Simulation summary

[GGA-PBEsol] wurtzite beryllium telluride, +1.5% uniaxial deformation along [112̄0]: E(ε) − E(0) = 1.564 meV atom⁻¹, uniaxial tensile stress (negative in compression) = 1.523 GPa
[r²SCAN] Al₅Zn₂ in C2/m, no. 12, under biaxial strain of -3% in the (001) plane (remark: doubtful): E(ε) − E(0) = 8.315 meV atom⁻¹
[revPBE] Hg2SSe in P-4m2, +0.5% biaxial strain in the (001) plane (remark: doubtful: it includes the strain energy of another functional's geometry): E(ε) − E(0) = -0.420 meV atom⁻¹
[r²SCAN] ordered In₀.₅Al₀.₅P in P4̄m2, no. 115, under biaxial strain of +1.6% in the (001) plane: E(ε) − E(0) = 4.073 meV atom⁻¹, mean in-plane stress (negative in compression) = 1.747 GPa
[GGA-PBE] TaLi₅O₅ in C2/m, no. 12, +1.5% uniaxial deformation along [100]: E(ε) − E(0) = 0.976 meV atom⁻¹, uniaxial tensile stress (negative in compression) = 2.085 GPa
[GGA-PBEsol] CuAu-type In₀.₅Ga₀.₅As, uniaxial ε_[110] = +3%, ε⊥ = 0: E(ε) − E(0) = 6.148 meV atom⁻¹, uniaxial tensile stress (negative in compression) = 2.585 GPa
[revPBE] ordered ZnSe₀.₅Te₀.₅ in P3m1, no. 156, +1.5% equibiaxial strain in (112̄0), other strain components zero (remark: doubtful: it includes the strain energy of another functional's geometry): E(ε) − E(0) = -2.905 meV atom⁻¹
[PET-OMAD-S (machine-learned potential)] AlGa₂InSb₄ in Pmm2, no. 25, under biaxial strain of -2.4% in the (001) plane: E(ε) − E(0) = 7.297 meV atom⁻¹, mean in-plane stress (negative in compression) = -1.650 GPa
[SevenNet-0 (machine-learned potential)] SnO, sheet, +3% biaxial strain in its plane: E(ε) − E(0) = 13.63 meV atom⁻¹, average in-plane stress (tensile positive) = 1.821 N/m
[GFN1-xTB (tight binding)] Al₃Ga₂P₂As₃ in Imm2, no. 44, under biaxial strain of -1% in the (100) plane: E(ε) − E(0) = 1.801 meV atom⁻¹, mean in-plane stress (negative in compression) = -1.310 GPa
[SevenNet-0 (machine-learned potential)] Ni₂FeGe in P4/mmm, no. 123, under biaxial strain of +1% in the (001) plane (remark: not the ground state): E(ε) − E(0) = 0.918 meV atom⁻¹, mean in-plane stress (negative in compression) = 1.229 GPa
[GGA-PBE] ordered Ge₀.₂₅Si₀.₇₅ in P2/m, no. 10, +1% uniaxial deformation along [100]: E(ε) − E(0) = 1.196 meV atom⁻¹, uniaxial tensile stress (negative in compression) = 1.801 GPa
[GGA-PBE] InBiSe₃, 2D sheet, under an in-plane biaxial strain of +1.6%: E(ε) − E(0) = 3.927 meV atom⁻¹, average in-plane stress (tensile positive) = 1.307 N/m
[PET-MAD-S 1.6 (machine-learned potential)] ordered Sn₀.₅Ge₀.₂₅Si₀.₂₅ in R3m, no. 160, -1.2% uniaxial deformation along [112̄0]: E(ε) − E(0) = 0.806 meV atom⁻¹, uniaxial tensile stress (negative in compression) = -0.719 GPa
[PET-MAD-S 1.6 (machine-learned potential)] Li₂NaRbO₂ in Pmn2₁, no. 31, +2.4% uniaxial deformation along [001]: E(ε) − E(0) = 0.680 meV atom⁻¹, uniaxial tensile stress (negative in compression) = 0.564 GPa
[GGA-PBE] SiGe in Pm, -0.8% uniaxial strain along [010]: E(ε) − E(0) = 0.716 meV atom⁻¹, uniaxial tensile stress (negative in compression) = -1.241 GPa
[SevenNet-0 (machine-learned potential)] Cu₂NiCo in Imm2, no. 44, +3% uniaxial deformation along [001]: E(ε) − E(0) = 4.832 meV atom⁻¹, uniaxial tensile stress (negative in compression) = 4.567 GPa
[GGA-PBE] half-Heusler yttrium palladium bismuthide, +3% uniaxial deformation along [110]: E(ε) − E(0) = 6.444 meV atom⁻¹, uniaxial tensile stress (negative in compression) = 2.894 GPa
[PET-OMAD-S (machine-learned potential)] ordered Ga₁.₅Al₀.₅O₃ in Cm, no. 8, -3.6% uniaxial deformation along [010]: E(ε) − E(0) = 12.67 meV atom⁻¹, uniaxial tensile stress (negative in compression) = -11.10 GPa
[GGA-PBEsol] ordered InP₀.₈Sb₀.₂ in I4̄m2, no. 119, -1% uniaxial deformation along [100]: E(ε) − E(0) = 0.670 meV atom⁻¹, uniaxial tensile stress (negative in compression) = -0.786 GPa
[AM05] GaInCu₂Se₄ in I4̄2m, no. 121, +2.25% uniaxial deformation along [001]: E(ε) − E(0) = 1.450 meV atom⁻¹, uniaxial tensile stress (negative in compression) = 0.910 GPa
[GGA-PBE] ordered In₀.₅Al₀.₅Sb in R3m, no. 160, uniaxial ε_[0001] = -3%, ε⊥ = 0: E(ε) − E(0) = 8.105 meV atom⁻¹, uniaxial tensile stress (negative in compression) = -2.636 GPa
[PET-OMat-S (machine-learned potential)] Mn₃Cd₂O₈ in C2/m, no. 12, under biaxial strain of -3% in the (010) plane: E(ε) − E(0) = 17.09 meV atom⁻¹, mean in-plane stress (negative in compression) = -7.825 GPa
[MACE-MPA-0 (machine-learned potential)] CdMnTe2 in P-3m1, -3% uniaxial strain along [0001], other dimensions held: E(ε) − E(0) = 5.581 meV atom⁻¹, uniaxial tensile stress (negative in compression) = -2.266 GPa
[GGA-PBEsol] AlGaAsSb in R3m, no. 160, +0.5% uniaxial deformation along [0001]: E(ε) − E(0) = 0.195 meV atom⁻¹, uniaxial tensile stress (negative in compression) = 0.549 GPa
[PET-OMAD-S (machine-learned potential)] Al₃Hf₃C₅ in P6₃/mmc, no. 194, under biaxial strain of +1% in the (0001) plane: E(ε) − E(0) = 3.421 meV atom⁻¹, mean in-plane stress (negative in compression) = 4.603 GPa
[GGA-PBEsol] Au₆Cs₄S₅ in P31m, no. 157, uniaxial ε_[112̄0] = -1.5%, ε⊥ = 0: E(ε) − E(0) = 0.542 meV atom⁻¹, uniaxial tensile stress (negative in compression) = -0.327 GPa
[PET-OMat-S (machine-learned potential)] Ag2CuSn in P21/m, +2.4% biaxial strain in the (001) plane, other dimensions held: E(ε) − E(0) = 10.82 meV atom⁻¹, mean in-plane stress (negative in compression) = 3.794 GPa
[PET-MAD-S 1.6 (machine-learned potential)] Sn₂RbP₃O₁₂ in R3̄, no. 148, +1.6% uniaxial deformation along [0001]: E(ε) − E(0) = 1.462 meV atom⁻¹, uniaxial tensile stress (negative in compression) = 2.193 GPa
[PET-OMat-S (machine-learned potential)] Ru₅Mo₃ in Pmm2, no. 25, under biaxial strain of +3% in the (001) plane: E(ε) − E(0) = 35.95 meV atom⁻¹, mean in-plane stress (negative in compression) = 12.86 GPa
[DFT-LDA] h-boron nitride, +1.5% equibiaxial strain in (0001), other strain components zero: E(ε) − E(0) = 13.23 meV atom⁻¹, mean in-plane stress (negative in compression) = 15.85 GPa
[Tersoff (force field)] 8H-silicon carbide, +0.8% uniaxial deformation along [11̄00]: E(ε) − E(0) = 0.998 meV atom⁻¹, uniaxial tensile stress (negative in compression) = 3.965 GPa